First-principles data

product complex of the vapor-phase ligand redistribution Nb(CH3)3Cl2 + Al(CH3)3 → Nb(CH3)4Cl + Al(CH3)2Cl, singlet state by ωB97M-V//ωB97X-D3(BJ) (remark: not checked against measurements) => ΔH(298 K) relative to separated reactants -75.5 kJ/mol
amorphous phase of InGaZnO4 (3 K/ps quench), O atom (bonded to 1 In and 3 Zn; 3.21 Å from the defect) at an O vacancy holding two H (charge +2; as one H on metal and a hydroxyl; the missing O was bonded to 3 In and 1 Zn; nearest metals In at 2.1 Å, In at 2.1 Å, In at 2.6 Å, Zn at 2.7 Å and Ga at 3.2 Å) by LAK on r²SCAN geometries (remark: such values missed their lab check; a learned potential made the glass) => C_Q(¹⁷O) -2.81 MHz
OsYB2 (space group Pnma, No. 62), r2SCAN-optimized geometry with lattice parameters b < a < c by r2SCAN => (ρ₀λ)_a, constant mean free path 27.1 ×10⁻¹⁶ Ω m², ρ₀λ product along b (constant mean free path approximation) 33.4 ×10⁻¹⁶ Ω m², ρ₀λ product along c (constant mean free path approximation) 39.2 ×10⁻¹⁶ Ω m², ρλ product (constant mean free path, from the direction-averaged conductivity) 32.5 ×10⁻¹⁶ Ω m²
GaN, vacancy–P complex (V(N)–P(N)), charge state -1 by r2SCAN => Bader partial charge q on one gallium atom lying 1.4 Å from the defect center 0.91 e, mean QTAIM charge q(Ga) of 2 atoms 2.3 Å from the centre of the defect 1.08 e, Bader partial charge q on one gallium atom lying 2.4 Å from the defect center 1.43 e, mean QTAIM charge q(N) of 4 atoms 2.9 Å from the centre of the defect -1.61 e, Bader partial charge q on one gallium atom lying 3.1 Å from the defect center 1.10 e, mean QTAIM charge q(Ga) of 2 atoms 3.3 Å from the centre of the defect 1.42 e
clean Si(001)-2×1, calculated in a cell of four dimers, reaction SiH4(g) → SiH3* + H* (dissociative adsorption) at the two atoms of one dimer (bare Si and bare Si), 1.18 nm² cell by RPBE//r²SCAN+rVV10 (remark: r2SCAN+rVV10 missed its lab check on barriers) => energy barrier measured from the adsorbed state 0.27 eV, ETS − E(separated reactants) 0.28 eV, energy barrier of the reverse step 1.94 eV
SiO2 with an amorphous structure, reaction Si-O + H2O → Si-OH + H-O of one molecule with one Si-O bond, attack on Si bonded to 4 O, cleaving one typical 1.63 Å bond to O that bridges 2 Si at 142° by r²SCAN+rVV10 (remark: this method missed its lab check on reaction energies; a learned potential made the glass) => G(products) − G(reactants) at 25 °C with each gas at 1 bar 0.85 eV, G(products) − G(reactants) at 400 °C with each gas at 1 bar 1.45 eV, G(products) − G(reactants) at 900 °C with each gas at 1 bar 2.21 eV
reaction Ti(CH3CH(CH3)O)3(NH)* + H* → Ti(CH3CH(CH3)O)2(NH)* + CH3CH(CH3)OH* on N/Ti-terminated TiN(100) by harmonic transition-state theory on r²SCAN+rVV10//rev-vdW-DF2 (remark: the same calculation in rev-vdW-DF2 missed its lab check on barriers; the saddle is only one stage's, and another may be higher; DFT didn't follow the whole path) => log10 of the site-normalized forward rate constant in s⁻¹ at unit coverages, 200 °C -5.8, log10 of the site-normalized forward rate constant in s⁻¹ at unit coverages, 300 °C -2.4, log10 of the site-normalized forward rate constant in s⁻¹ at unit coverages, 400 °C -0.1, log10 of the reverse rate constant in s⁻¹ at 300 °C, per site at unit coverages 10.3
amorphous In-Ga-Zn-O (In:Ga:Zn = 10:1:1), O atom (neighbours Ga at 1.92 Å (which has 5 O), In at 2.12 Å (5 O), In at 2.22 Å (5 O), In at 2.43 Å (6 O)), pristine structure from quench run 2 by HSE06 ΔSCF on r²SCAN geometries (remark: not checked against measurements; a learned potential made the glass) => O 1s BE shift vs. mean O BE of the defect-free film 0.26 eV
AlN with an amorphous structure, reaction Al-N + H2O → Al-OH + H-N of one molecule with one Al-N bond, product structure, from one representative bond of length 1.87 Å between the attacked Al (bound to 4 N) and the departing N (bound to 3 Al, at 110° and 114° to the bond) by r²SCAN+rVV10 (remark: a learned potential made the glass; other bonds change too; the molecule falls apart with no barrier; the attacked bond doesn't fully break) => Bader charge on the attacked Al atom 2.45 e, Bader charge on the leaving N atom -1.97 e, q_Bader(O of the molecule) -1.54 e, q_Bader(transferred H) 0.33 e
gaseous SnF4(thf), name: tetrafluoro(tetrahydrofuran)tin by ωB97M-V without VV10//ωB97X-D3(BJ) (remark: not checked against measurements) => mean electronic polarisability at zero frequency 12.4 Å³
amorphous In-Ga-Zn-O (In:Ga:Zn = 2:1:2), Zn atom (bonded to 4 O; 3.05 Å from the defect) at interstitial H (charge +1; as a hydroxyl; nearest metals Zn at 2.5 Å, Zn at 2.6 Å, In at 2.8 Å, Zn at 2.9 Å and Zn at 3.0 Å) by r2SCAN (remark: not checked against measurements; a learned potential made the glass; without the cell's charged background, about 0.2 eV higher per unit of positive charge; with the core hole its sign may differ) => Zn 1s BE shift (initial state only) vs. mean Zn BE of the defect-free film 0.00 eV, initial-state chemical shift of the Zn 1s XPS binding energy from the same atom's defect-free value 0.04 eV
clean (0001) surface of ruthenium, C atom (bonded to 3 H and C; one of 3 alike) of intact adsorbed GaEt3, adsorption density 0.99 nm⁻² by r²SCAN on r²SCAN+rVV10 geometries (remark: at best metastable, as a reacted form is lower) => Bader effective charge of carbon in the ground state 0.00 e, Bader atomic charge q(C) in the core-hole final state, hole charge counted -1.10 e, number of electrons gained by the adsorbate on core-hole formation from Bader analysis, which overestimates the charge transfer 0.51
the gas-phase reaction ScCl3 → ScCl2 + Cl by RPBE//PBE0-D3(BJ) (remark: not checked against measurements) => enthalpy change for the reaction at 298 K 478.1 kJ/mol
m-ZrO2, interstitial Ni atom (Ni(i)), growth conditions chosen to minimise the dopant's formation energy, Ni chemical potential 0 eV referenced to the element by r²SCAN with HSE06 band edges (remark: a lower state may be missing; an unsure finite-size correction; not checked against measurements) => defect formation energy at the valence band maximum (q = +4) -4.06 eV
perovskite phase of DyAlO3, Pnma structure fully optimized at 0 GPa, pseudocubic axes chosen so that a ≤ b ≤ c by PBEsol on r²SCAN+rVV10 geometries (remark: not checked against measurements) => site-averaged aa component of the O Born effective charge tensor -2.23 e, ⟨Z*bb⟩ of O -2.31 e, mean cc component of the Born effective charge tensor of O -2.31 e
gaseous RuCl2(NH2), name: amidodichlororuthenium by binary-encounter-Bethe (BEB) theory on Hartree-Fock orbitals with an ωB97M-V threshold (remark: not checked against measurements; Hartree-Fock's electronic state may differ from DFT's) => total electron impact ionisation cross-section at 70 eV 13.2 Å², total electron impact ionisation cross-section at 100 eV 12.9 Å², total electron impact ionisation cross-section at 200 eV 10.4 Å², total electron impact ionisation cross-section at 500 eV 6.16 Å², total electron impact ionisation cross-section at 1000 eV 3.75 Å²